Calculated properties

With RPBE//rev-vdW-DF2, we obtain for the reaction Rh(acac)(cod)* → Rh(acac)* + cod* on Rh(111) precovered with 11.4 Al per nm² (1.57 nm² cell, acac: acetylacetonate, cod: 1,5-cyclooctadiene) (remark: the layer has a lower arrangement that the search missed; the barrier may be far too high, as the path may not begin at the reactant's lowest pose; the saddle has no imaginary mode on a rigid slab; the surface itself rearranges; the search may have missed a lower arrangement of the layer) an apparent activation barrier, referenced to the gas-phase reactant of -1.06 eV.
With LC-ωPBE-D3(BJ)/SMD//B3LYP-D4, we obtain for Ti–O bond cleavage in Ti(OH)3-OTi(OH)3 (a cluster model of TiO2) by F⁻ in aqueous solution (1 further explicit water, etchant at 1 mol/L, a path on which the metal first binds the new group) (remark: this method missed its lab check; the change with temperature is unreliable; the metal has fewer neighbors than in many solids, so may react far more easily than its film; the metal may hold too few waters; with so few waters the barrier may be far off; ωB97M-V's barriers on metals are below measured ones; forms with a further bridge, which can be much lower, were left out) a common logarithm of the transition-state theory (TST) rate per bond per second in 1 molar etchant at 80 °C of 6.3.
With transition-state theory on rev-vdW-DF2//r2SCAN+rVV10, we obtain for the reaction SiH2Br2(g) → SiH2Br* + Br* (dissociative adsorption; SiH2Br goes to the Si rest atom and Br to the Si adatom) at an adatom and the nearest rest atom (bare Si and bare Si) on clean Si(111)-2×2 with adatoms (1.54 nm² cell) (remark: r2SCAN+rVV10 missed its lab check on barriers; a lower path may exist) a log10(rate/s⁻¹) per free site from the gas at 1 Torr, 400 °C of 2.0, a log10(rate/s⁻¹) per free site from the gas at 1 Torr, 600 °C of 1.9, a log10(rate/s⁻¹) per free site from the gas at 1 Torr, 800 °C of 1.9, a log10(rate/s⁻¹) per free site from the gas at 1 Torr, 1000 °C of 1.9, a log₁₀ of the first-order rate constant for reaction from the adsorbed state, in s⁻¹, at 400 °C of 10.0 and a log₁₀ of the first-order rate constant for reaction from the adsorbed state, in s⁻¹, at 600 °C of 10.6.
With ωB97X-D3(BJ), we obtain for the gas-phase protonolysis TS for SiCl(CH3)2(OCH3) + CH3OH → SiCl(CH3)(OCH3)2 + CH4 (singlet path) a length of the breaking Si–C bond of 2.16 Å, a Mayer bond order of the breaking Si–C bond of 0.73, a length of the breaking H–O bond of 1.13 Å, a Mayer bond order of the breaking H–O bond of 0.52, an interatomic distance R(Si-O) of the incipient bond of 1.80 Å and a Mayer bond order (MBO) of the Si–O bond being formed of 0.73.
Calculations on B on Ga's site next to Mn on Ga's site in wurtzite GaN (space group P63mc) (charge +1, spin 3/2, about C1 symmetry, nucleus: B with 4 N at 1.65 to 1.67 Å, part of the defect, 3.15 Å from the atom with the most spin) with HSE06 (remark: in a test radical the isotropic part was over 25% off the all-electron value) yield a boron-11 hyperfine tensor eigenvalue closest to zero of 4.05 MHz, a ¹¹B principal hyperfine component A_2 (intermediate in magnitude) of 4.35 MHz, a boron-11 HFC principal value (largest in magnitude) of 7.23 MHz and a core-polarization correction to the ¹¹B Fermi-contact hyperfine coupling of -0.41 MHz.
Calculations on Hf on Al's site next to Hf on Al's site in α-Al2O3 (space group R-3c) (charge +1, spin 1/2, about D3 symmetry, nucleus: Al with 6 O at 1.83 to 2.00 Å, 3.51 Å from the atom with the most spin, mean of 6 alike) with PBEsol on HSE06 geometries yield a quadrupole coupling constant C_Q(²⁷Al) of -3.34 MHz and an integrated spin magnetization in the atom's Voronoi volume of 0.001 electrons.
With PBEsol on HSE06 geometries, we obtain for the Ga_Mg–H_i pair in magnesia (MgO) (space group Fm-3m, cubic) (charge +1, spin 1/2, about C4v symmetry, nucleus: O with 5 Mg at 2.11 to 2.20 Å and 1 Ga at 2.12 Å, 2.56 Å from the atom with the most spin, mean of 4 alike) (remark: this charge is never the stable one) an a_iso(¹⁷O) of -78.2 MHz, a ¹⁷O anisotropic HFCC A_aniso (A∥ = A_iso + 2A_aniso) of -12.2 MHz, a ¹⁷O quadrupole coupling constant of -1.87 MHz and an integrated spin magnetization in the atom's Voronoi volume of 0.081 electrons.
Calculations on an O atom (neighbours Ga at 2.01 Å (which has 5 O), In at 2.12 Å (5 O), In at 2.16 Å (5 O), In at 2.32 Å (5 O); 2.4 Å from the defect) at an O vacancy (charge +2; the missing O was bonded to 1 In and 2 Ga; nearest metals Ga at 1.9 Å, Ga at 2.1 Å, In at 2.4 Å, In at 3.4 Å and In at 3.6 Å) in amorphous indium gallium oxide with an atomic In:Ga ratio of 1:1 with LAK ΔSCF on r2SCAN geometries (remark: not checked against measurements; a learned potential made the glass; without the cell's charged background, about 0.2 eV higher per unit of positive charge) yield an O 1s core-level shift (CLS) from the mean O binding energy in the pristine film of 0.75 eV.